Computed values

| Crystal | Symmetry | Case | Method | Result |
|---|---|---|---|---|
| Fe5ZrHf4 (1 1 0) | P4/mmm, tetragonal | film thickness 8.8 Å | MACE-MPA-0 (machine-learned potential) | surface energy 1.91 J/m2 |
| AlWTi2 | P4/mmm, tetragonal | neutral Al vacancy (V_{Al}), 32-site supercell, all Δμ = 0 relative to the elemental phases | DFT-r2SCAN | formation energy 3.21 eV |